First-principles data

When BaSrHf2O6 (Imm2) is calculated with DFT-LDA (remark: doubtful), the directionally averaged hole effective mass (harmonic mean) is 2.174 m_e.
When BaK2S2 (P-3m1) (+1% [11-20] uniaxial strain) is calculated with GGA-PBEsol (remark: doubtful), the directionally averaged hole effective mass (harmonic mean) is 2.451 m_e.
When BaGa2HfO6 (I-42m) is calculated with optB86b-vdW, the directionally averaged hole effective mass (harmonic mean) is 1.041 m_e.
When In2Ga2P3As (R3m) (+3% [0001] uniaxial strain) is calculated with rSCAN, the directionally averaged hole effective mass (harmonic mean) is 0.143 m_e.
When SnGeSiTe6 (Cc) is calculated with r²SCAN, the directionally averaged hole effective mass (harmonic mean) is 0.520 m_e.
When Sc2O3 (R3m) (-1.2% [11-20] uniaxial strain) is calculated with GGA-PBE, the directionally averaged hole effective mass (harmonic mean) is 0.946 m_e, the strain energy E_s is 0.814 meV/atom and the uniaxial normal stress (compression negative) is -1.642 GPa.
When β-P4S5 (+0.75% [001] uniaxial strain) is calculated with r²SCAN+D3(BJ) (remark: doubtful), the directionally averaged hole effective mass (harmonic mean) is 2.195 m_e.
We ran r²SCAN on Y2GeSiO7 (Cm) (+1.5% [001] uniaxial strain) (remark: doubtful) and found that its directionally averaged hole effective mass (harmonic mean) is 3.402 m_e.
We ran PBE+D3(BJ) on alpha-quartz GeO2 (remark: doubtful) and found that its directionally averaged hole effective mass (harmonic mean) is 5.086 m_e.
We ran revPBE on Cs2N2O3S3 (Pm) (remark: doubtful) and found that its directionally averaged hole effective mass (harmonic mean) is 8.751 m_e.
We ran GGA-PBEsol on BaSrZr2O6 (P4/mmm) (-0.8% [100] uniaxial strain) (remark: doubtful) and found that its directionally averaged hole effective mass (harmonic mean) is 1.224 m_e.
We ran GGA-PBEsol on LiBiTiSnO6 (R3) (uniaxially strained by +2.25% along [11-20], zero transverse strain) (remark: doubtful) and found that its directionally averaged hole effective mass (harmonic mean) is 2.322 m_e.